Calculations on tetragonal ordered SrPt2Sb1.5As0.5 (space group P-4m2) with r²SCAN yield an interband ε2 (3 eV) of 7.8 and an interband ε2 (5 eV) of 7.8.
With r²SCAN, we obtain for rhombohedral Cs4PbMg3F12 (space group R-3m) a mean Bader charge (Cs) of 0.92 e, a mean Bader charge (Pb) of 1.60 e, a mean Bader charge (Mg) of 1.78 e and a mean Bader charge (F) of -0.89 e.
With r2SCAN+rVV10, we obtain for Li2Ba2CeSe5 (space group C2/m) an energy above hull of 0.0 meV/atom, a cohesive energy of 4.53 eV/atom and a density of 5.03 g/cm³.
Calculations on tetragonal AgCuZnGeTe4 (space group I-4) with r2SCAN+rVV10 yield a volume of 28.4 Å³/atom.
Calculations on trigonal RbPbP (space group P3m1) with r2SCAN+rVV10 yield a formation energy of -0.37 eV/atom.
With r2SCAN+rVV10, we obtain for monoclinic NpHfS4 (space group C2/m) a mean electron effective mass of 4.10 m_e.
With r2SCAN+rVV10 shifted to the HSE06 gap, we obtain for monoclinic K3Er2YSe6 (space group C2/m) a refractive index at 589 nm (perpendicular to the ab plane) of 2.30, a refractive index at 589 nm (along a) of 2.45 and a refractive index at 589 nm (along b) of 2.45.
With r²SCAN, we obtain for rhombohedral Sc3Ni8Ga (space group R3m) a mean Bader charge (Sc) of 1.53 e, a mean Bader charge (Ni) of -0.58 e and a mean Bader charge (Ga) of 0.05 e.
With r²SCAN, we obtain for orthorhombic Ca4ZnGa3 (space group Pmm2) a wavelength (dip in reflectance) of 490 nm and a reflectance (dip in reflectance) of 48 %.
Calculations on CrB-type LaGa (space group Cmcm) with r²SCAN yield a states at the Fermi level per eV per atom of its element (La 5d) of 0.83, a states at the Fermi level per eV per atom of its element (La 4f) of 0.054, a states at the Fermi level per eV per atom of its element (Ga 4s) of 0.018 and a states at the Fermi level per eV per atom of its element (Ga 4p) of 0.31.
Calculations on tetragonal Sr8Bi4OF2 (space group I4/mmm) with r2SCAN+rVV10 yield a volume of 29.6 Å³/atom.
With r²SCAN, we obtain for BaMg3Pt2 (space group C2/m) a states at the Fermi level of 0.39 per eV per atom.